Simulation summary

Q: What does r2SCAN+rVV10 give for CaYS2 (P4/mmm, tetragonal)?
A: The density of states within about 0.2 eV of the Fermi level is 0.277 states/eV per atom and the mean Fermi velocity is 8.173 10⁵ m/s.

Task: estimate the vdW-DF3-opt2 result for L12 PtCu3.
Answer: density of states within about 0.2 eV of the Fermi level 0.462 states/eV per atom

Task: estimate the DFT-PBEsol result for the (100) face of LaZr2Ir2 (I4/mmm, tetragonal) (4.5 Å thick film).
Answer: density of states within about 0.2 eV of the Fermi level 1.068 states/eV per atom

Q: What does DFT (LDA) give for the (110) surface of Sc3Ni2Ga (P4/mmm) (11.2 Å film)?
A: The density of states within about 0.2 eV of the Fermi level is 0.778 states/eV per atom.

Q: What does N12 give for the (001) face of NdP5 (P2_1/m, monoclinic) (10.4 Å thick film) (remark: doubtful: the result may owe much to the strain of another method's geometry)?
A: The density of states within about 0.2 eV of the Fermi level is 0.457 states/eV per atom.

Q: What does MS-B86bl give for a thin film exposing the (11-20) face of MgYAu4Zn2 (roughly 9 Å in thickness, outermost Au sites occupied by Cd)?
A: The density of states within about 0.2 eV of the Fermi level is 0.375 states/eV per atom.

Task: estimate the DFT-r2SCAN result for a thin film exposing the (001) face of ScHfNi (~8 Å thick, indexed on the ordered crystal's axes, outermost Sc replaced by Ti).
Answer: density of states within about 0.2 eV of the Fermi level 0.921 states/eV per atom, spin polarisation near the Fermi level 18.76 % and largest spin moment on one atom 0.862 μB

Q: What does DFT-PBEsol give for the (110) face of Hf3TaFe4 (P4/mmm, tetragonal) (4.3 Å thick film)?
A: The density of states within about 0.2 eV of the Fermi level is 1.346 states/eV per atom, the spin polarisation near the Fermi level is -42.58 % and the largest spin moment on one atom is 1.354 μB.